DFT results

r2SCAN ΔSCF on r2SCAN+rVV10 geometries run on (2×1)-reconstructed Si(100) surface with one Si–NH2 and one Si–H per dimer, all Si–NH2 on the same side of the row, Si atom (in SiH3; bonded to 3 H, and to Si of the surface) of reacted Si2H6 (split into H5NSi (with NH2 from the slab, with no bond to the surface) and SiH3 (on Si)), adsorbed at an areal density of 0.85/nm² (remark: its lab check passed, but had no case like this; other products may be lower) finished: Si 2p3/2 binding energy (referenced to the vacuum level of the adsorbate-free surface, calibrated to one measured line) = 104.24 eV, Si 2p3/2 BE shift from the substrate signal = 1.00 eV, initial-state contribution to the Si 2p3/2 core-level shift relative to the substrate peak = -0.09 eV, final-state relaxation term in BE(Si 2p3/2) − BE(substrate Si 2p3/2) = 1.09 eV
r2SCAN ΔSCF on r2SCAN+rVV10 geometries run on pristine Cu2O (111) facet, Si atom (in Cl3Si; bonded to 3 Cl, and to O of the surface) of reacted SiCl4 (split into Cl3Si (on Cu and O) and Cl (on Cu)), adsorbed at an areal density of 0.81/nm² (remark: its lab check passed, but had no case like this; another termination may be more stable; the surface is metastable, as it has a lower form; includes a rearrangement of the slab; other products may be lower; less sure, as electrons probably drifted into a level that the hole pulls down) finished: Si 2p3/2 binding energy (referenced to the vacuum level of the adsorbate-free surface, calibrated to one measured line) = 108.64 eV
r2SCAN ΔSCF on r2SCAN+rVV10 geometries run on clean Cu(111) surface, Si atom (bonded to N and 3 C) of intact adsorbed trimethyl(pyrrolidino)silane, adsorbed at an areal density of 0.67/nm² (remark: its lab check passed, but had no case like this) finished: Si 2p3/2 binding energy (referenced to the Fermi level, calibrated to one measured line) = 100.80 eV
HSE06 ΔSCF on r2SCAN+rVV10 geometries run on bare (111) slab of bixbyite-phase Y2O3, Si atom (in C3H9Si; bonded to 3 C, and to O of the surface) of reacted SiMe3Cl (split into C3H9Si (on O and Y) and Cl (on Y)), adsorbed at an areal density of 0.52/nm² (remark: its lab check passed, but had no case like this; other products may be lower) finished: Si 2p3/2 binding energy (referenced to the vacuum level of the adsorbate-free surface, calibrated to one measured line) = 105.74 eV
PBEsol ΔSCF on r2SCAN+rVV10 geometries run on α-cristobalite SiO2(101) with a surface OCH3 density of 4.9 nm⁻², Si atom (in C3H9Si; bonded to 3 C, and to O of the surface) of reacted SiMe3(NMe2) (split into C3H9Si (on O) and C3H9N (with CH3 from the slab, with no bond to the surface)), adsorbed at an areal density of 0.61/nm² (remark: its lab check passed, but had no case like this; other products may be lower) finished: Si 2p3/2 binding energy (referenced to the vacuum level of the adsorbate-free surface, calibrated to one measured line) = 105.49 eV, Si 2p3/2 BE shift from the substrate signal = -1.90 eV
PBEsol ΔSCF on r2SCAN+rVV10 geometries run on OH/H-terminated Si0.5Ge0.5(100) (OH on Si and H on Ge of each dimer, alternating sides along the row), surface Si atom (bonded to O and 2 Si, and to F of the adsorbate; 1.5 Å below the adsorbate-free surface's top heavy atom) beside reacted NF3 (split into F2N (on Ge) and F (on Si)), adsorbed at an areal density of 0.82/nm² (remark: one random arrangement of the alloy; other products may be lower) finished: Si 2p3/2 binding energy (referenced to the vacuum level of the adsorbate-free surface, calibrated to one measured line) = 105.34 eV, Si 2p3/2 BE shift from the substrate signal = 1.58 eV
r2SCAN ΔSCF on r2SCAN+rVV10 geometries run on pristine β-Si3N4(0001), surface Si atom (bonded to 3 N, and to O of the adsorbate; 0.2 Å below the adsorbate-free surface's top heavy atom; one of 2 alike) beside reacted H2O2 (split into 2 × OH (on Si)), adsorbed at an areal density of 0.67/nm² (remark: its lab check passed, but had no case like this; the surface is metastable, as it has a lower form; other products may be lower) finished: Si 2p3/2 binding energy (referenced to the vacuum level of the adsorbate-free surface, calibrated to one measured line) = 106.47 eV, Si 2p3/2 BE shift from the substrate signal = -0.34 eV, initial-state contribution to the Si 2p3/2 core-level shift relative to the substrate peak = -0.08 eV, final-state relaxation term in BE(Si 2p3/2) − BE(substrate Si 2p3/2) = -0.26 eV
r2SCAN ΔSCF on r2SCAN+rVV10 geometries run on clean C54-TiSi2(001), Si atom (bonded to 2 F, and to 2 Si of the surface) of intact adsorbed SiF2, adsorbed at an areal density of 0.64/nm² (remark: its lab check passed, but had no case like this; the thin slab distorts; the surface is metastable, as it has a lower form; a bond of the surface opens) finished: Si 2p3/2 binding energy (referenced to the Fermi level, calibrated to one measured line) = 100.74 eV, Si 2p3/2 BE shift from the substrate signal = 1.77 eV, initial-state contribution to the Si 2p3/2 core-level shift relative to the substrate peak = 1.33 eV, final-state relaxation term in BE(Si 2p3/2) − BE(substrate Si 2p3/2) = 0.44 eV
r2SCAN ΔSCF on r2SCAN+rVV10 geometries run on bare Ta(110), Si atom (in C6H14NSi; bonded to N, and to 4 Ta of the surface) of reacted SiH3(NiPr2) (split into C6H14NSi (on Ta) and 3 × H (on Ta)), coverage 0.81 per nm² (remark: its lab check passed, but had no case like this; other products may be lower) finished: Si 2p3/2 binding energy (referenced to the Fermi level, calibrated to one measured line) = 98.48 eV
r2SCAN ΔSCF on r2SCAN+rVV10 geometries run on 4H-SiC slab with a bare (11-20) face, surface Si atom (bonded to 3 C, and to O of the adsorbate; 0.1 Å below the adsorbate-free surface's top heavy atom) beside intact adsorbed EtOH, adsorbed at an areal density of 0.93/nm² (remark: at best metastable, as a reacted form is lower) finished: Si 2p3/2 binding energy (referenced to the vacuum level of the adsorbate-free surface, calibrated to one measured line) = 105.73 eV, Si 2p3/2 BE shift from the substrate signal = 0.20 eV, initial-state contribution to the Si 2p3/2 core-level shift relative to the substrate peak = -0.05 eV, final-state relaxation term in BE(Si 2p3/2) − BE(substrate Si 2p3/2) = 0.25 eV
r2SCAN ΔSCF on r2SCAN+rVV10 geometries run on pristine GaN (10-10) facet, Si atom (bonded to 3 Cl and Si, and to N of the surface) of intact adsorbed Si2Cl6, adsorbed at an areal density of 1.01/nm² (remark: its lab check passed, but had no case like this; partly dissociated, with a bond stretched by over 18%; at best metastable, as a reacted form is lower) finished: Si 2p3/2 binding energy (referenced to the vacuum level of the adsorbate-free surface, calibrated to one measured line) = 107.76 eV
r2SCAN ΔSCF on r2SCAN+rVV10 geometries run on hydroxyl-terminated α-Al2O3(0001) at a bridging OH coverage of 15.3 nm⁻², Si atom (in a molecule with no bond to the surface; bonded to 2 N and 2 C) of intact adsorbed SiMe2(NMe2)2, adsorbed at an areal density of 0.73/nm² (remark: its lab check passed, but had no case like this) finished: Si 2p3/2 binding energy (referenced to the vacuum level of the adsorbate-free surface, calibrated to one measured line) = 105.56 eV